Calculated properties

sandwich of non-crystalline HfO2 between TiN(001) slabs (oxygen content raised by 5.2 atoms per nm²), Mg on Hf's site (3.1 Å into the amorphous HfO2 from the electrode's outer plane; nearest its centre are Mg at 0.0 Å, O at 1.9 Å and O at 2.0 Å) in a stack; PBEsol on r2SCAN geometries (remark: atoms' shifts narrowly missed their lab check; one small model of the interface; the stack has a lower, rebuilt form); defect-induced Hf 4f core-level binding energy shift (initial-state approximation, single atom at 3.2 Å from the defect centre, lower-valued of 2 groups there) -0.19 eV; initial-state Hf 4f core-electron binding energy shift (ΔCEBE) induced by the defect on one atom lying 3.2 Å from its centre, the higher in value of 2 classes at that radius -0.11 eV; initial-state contribution to the defect-induced Hf 4f binding-energy shift of an atom 3.3 Å from the defect's center -0.10 eV; defect-induced O 1s core-level binding energy shift (initial-state approximation, single atom at 3.3 Å from the defect centre, lower-valued of 2 groups there) -0.29 eV; initial-state O 1s core-electron binding energy shift (ΔCEBE) induced by the defect on one atom lying 3.3 Å from its centre, the higher in value of 2 classes at that radius -0.14 eV; initial-state contribution to the defect-induced Ti 2p binding-energy shift of an atom 3.3 Å from the defect's center -0.03 eV